Calculated properties

Formula & Space group & System & Method & Volume [Å³ per atom] \\
\hline
IrPt$_4$ & I4/m & +2% axial strain in the [110] direction & vdW-DF-cx & 15.0 \\
BaSrCaWO₆ & Cm & - & PBEsol & 14.1 \\